{"compound": "Y2Ti(AsF6)4F6", "space_group": "C2/m", "method": "r2SCAN meta-GGA", "enthalpy of formation [eV per atom]": -2.9}
{"compound": "LaTiSbO₆", "space_group": "#2", "method": "HSEsol", "enthalpy of formation [eV per atom]": -2.8}
{"compound": "Nb₂WO₈", "space_group": "#59", "method": "r2SCAN+rVV10", "enthalpy of formation [eV per atom]": -2.7}
{"compound": "RuAlSi₂P₅", "space_group": "#1", "method": "r2SCAN meta-GGA", "enthalpy of formation [eV per atom]": -0.4}
{"compound": "Ba₂GaRhSe₅", "space_group": "#2", "method": "r2SCAN meta-GGA", "enthalpy of formation [eV per atom]": -1.3}
{"compound": "TiW₄", "space_group": "#139", "method": "r2SCAN meta-GGA", "enthalpy of formation [eV per atom]": 0.0}
{"compound": "NdAgTi₂O₆", "space_group": "#26", "method": "r2SCAN meta-GGA", "enthalpy of formation [eV per atom]": -3.0}
{"compound": "Zr₃TlB₅", "space_group": "#166", "method": "r2SCAN meta-GGA", "enthalpy of formation [eV per atom]": -0.9}
{"compound": "Cs2HfI6", "space_group": "Fm-3m", "method": "HSE06+D3", "enthalpy of formation [eV per atom]": -1.4}
{"compound": "Zn₂Ga₂S₅", "space_group": "#5", "method": "r2SCAN meta-GGA", "enthalpy of formation [eV per atom]": -0.9}
{"compound": "Sc₂Zr₃C₄Cl₂", "space_group": "#164", "method": "r2SCAN meta-GGA", "enthalpy of formation [eV per atom]": -1.4}
{"compound": "Zr₁₁N₁₆", "space_group": "#81", "method": "r2SCAN meta-GGA", "enthalpy of formation [eV per atom]": -1.6}
{"compound": "Zn₁₅SnS₁₆", "space_group": "#217", "method": "r2SCANh", "enthalpy of formation [eV per atom]": -0.9}
{"compound": "Pb3BiTe4", "space_group": "Pm-3m", "method": "r2SCAN+rVV10", "enthalpy of formation [eV per atom]": -0.4}
{"compound": "beta-Al2Te3", "space_group": "P21/c", "experimental value": "Al2Te3 (phase not stated): formation enthalpy -76.2 kcal/mol (298 K, calorimetry)", "method": "r2SCAN+rVV10", "enthalpy of formation [eV per atom]": -0.5}
{"compound": "milotaite (PdSbSe)", "method": "r2SCAN meta-GGA", "enthalpy of formation [eV per atom]": -0.4}
{"compound": "TiNi₂Pt", "space_group": "#123", "method": "r2SCAN meta-GGA", "enthalpy of formation [eV per atom]": -0.7}
{"compound": "Mg21Al2O24", "space_group": "C2/m", "method": "r2SCAN meta-GGA", "enthalpy of formation [eV per atom]": -3.0}
{"compound": "Nb₂PdSe₆", "space_group": "#14", "method": "r2SCAN+rVV10", "enthalpy of formation [eV per atom]": -0.8}
{"compound": "PbZn(BO₃)₂", "space_group": "#13", "method": "r2SCAN+rVV10", "enthalpy of formation [eV per atom]": -1.9}
{"compound": "Hf₈Si₅P₄S", "space_group": "#63", "method": "r2SCAN meta-GGA", "enthalpy of formation [eV per atom]": -1.1}
{"compound": "ordered Na₀.₅Li₀.₅CaMnV₂P₃O₁₂", "space_group": "#12", "method": "r2SCAN+U", "enthalpy of formation [eV per atom]": -2.6}
{"compound": "TaNiTe₂", "space_group": "#53", "method": "r2SCAN meta-GGA", "enthalpy of formation [eV per atom]": -0.4}
{"compound": "SrZnSi", "space_group": "#194", "method": "r2SCAN meta-GGA", "enthalpy of formation [eV per atom]": -0.5}